CaZr2Pt2 in I4/mmm was studied in DFT (PBEsol), where its lowest zone-center optical phonon frequency (negative if imaginary) equals 103.1 1/cm, its basal-plane ρe-ph at room temperature equals 21.83 uOhm cm, its e-ph resistivity at room temperature (I ∥ c) equals 18.01 uOhm cm, its electron-phonon coupling strength λ equals 0.209 and its electron mean free path at room temperature equals 11.91 nm.